First-principles data

Task: estimate the r2SCAN+rVV10+SOC result for ordered Ba<sub>0.5</sub>Ca<sub>0.5</sub>F<sub>2</sub> (No. 141).
Answer: energy of formation -4.2 eV per atom

Task: estimate the revTPSS result for CrMo3Ru2 (R-3m) (remark: doubtful: it includes the strain energy of another functional's geometry).
Answer: energy of formation 0.3 eV per atom

Q: What does DFT (PBEsol) give for ordered GaP<sub>0.5</sub>As<sub>0.25</sub>Sb<sub>0.25</sub> (No. 25)?
A: The energy of formation is -0.3 eV per atom.

Q: What does mBEEF give for ScAu<sub>2</sub>Sb (No. 139)?
A: The energy of formation is -0.6 eV per atom.

Task: estimate the AM05 result for ScAgAl (No. 187).
Answer: energy of formation -0.4 eV per atom

Q: What does HSE06 hybrid DFT give for double perovskite Cs<sub>2</sub>NaInF<sub>6</sub>?
A: The energy of formation is -2.9 eV per atom.

Task: estimate the r2SCAN meta-GGA result for Sc<sub>2</sub>NiAl (No. 123).
Answer: energy of formation -0.5 eV per atom

Q: What does rSCAN give for Ag<sub>3</sub>NbSe<sub>2</sub>Te<sub>2</sub> (No. 35) (remark: doubtful: it includes the strain energy of another functional's geometry)?
A: The energy of formation is -0.4 eV per atom.

Q: What does BEEF-vdW give for Lu3Ni2Au (P4/mmm)?
A: The energy of formation is -0.6 eV per atom.

Task: estimate the r2SCAN meta-GGA result for W<sub>2</sub>TiCr<sub>3</sub> (No. 38).
Answer: energy of formation 0.2 eV per atom

Task: estimate the PBEsol+SOC result for ordered SrMg<sub>0.5</sub>Zn<sub>0.5</sub> (No. 123).
Answer: energy of formation -0.1 eV per atom

Task: estimate the PET-MAD-S 1.6 (machine-learned potential) result for Ti<sub>3</sub>WRu<sub>2</sub> (No. 123).
Answer: energy of formation -0.6 eV per atom

Q: What does DFT (PBEsol) give for Ba<sub>2</sub>LaBiO<sub>6</sub> (No. 148)?
A: The energy of formation is -2.4 eV per atom.

Q: What does HSE06 hybrid DFT give for GaB2NAs2 (P3m1) (remark: doubtful: it includes the strain energy of another functional's geometry)?
A: The energy of formation is -0.3 eV per atom.

Q: What does PET-OMat-S (machine-learned potential) give for RbAcSeTe (No. 160)?
A: The energy of formation is -1.6 eV per atom.

Task: estimate the HSE06 hybrid DFT result for Fr2ZnH4 (I4/mmm) (remark: doubtful: it includes the strain energy of another functional's geometry).
Answer: energy of formation -0.1 eV per atom